DFT results

NaBa4B3N6 (space group Im-3m) was studied in HSE, where its theoretical direct band gap equals 3.73 eV.
Within r²SCAN, Rb2ThH6 (space group P-62m) is found to have a cell volume per atom of 17.4 Å^3/atom.
CeB2C (space group R-3m, no. 166) was studied in r2SCAN+rVV10, where its ΔEf equals -0.61 eV per atom.
Within r2SCAN, with faces that a learned potential relaxed and DFT didn't, A-type samarium oxide is found to have a formation energy of a 5 nm nanoparticle from MLIP-relaxed slabs (no DFT relaxation) of -3.578 eV per atom.
InP with 5.5×10¹⁶ cm⁻³ Cd at +0.22% strain was studied in VASP (PBEsol) (remark: the next with an even envelope), where its energy separation to the next level equals 8.66 meV.
LiAl2PN4 (space group I-42m, no. 121) was studied in r²SCAN, where its magnetization M equals 0.00 Bohr magnetons per atom.
Within r²SCAN, YCuAs2 (space group P4/nmm, no. 129) is found to have a ΔEf of -0.94 eV per atom.
Within r²SCAN, ordered Ba0.5Sr0.5SiO3 (space group P2_1, no. 4) is found to have a ΔEf of -3.23 eV per atom.
Within our DFT code (r2SCAN), GaSe doped to 10^18.3 atoms/cm³ with cadmium and to 10^20.7 atoms/cm³ with oxygen (grown at 900 °C, anion share 1) is found to have a base-10 logarithm of the hole concentration per cm³ of 17.71, an acceptor depth of 0.124 eV, a log10 of the solubility limit in cm⁻³ of 18.04 and a solute supersaturation Δμ of 0.350 eV.
Within vdW-DF3-opt2, lanthanum tritelluride (LaTe3) (space group Cmcm, no. 63) is found to have a magnetization M of 0.00 Bohr magnetons per atom.
Within GGA-PBE, the (10-17) surface of SrYTe2 (space group R-3m, no. 166) is found to have a surface energy σ of 0.46 J/m2.
Within r2SCAN+rVV10, the (001) surface of Hf2Sb (space group I4/mmm, no. 139) is found to have a surface energy σ of 1.17 J/m2.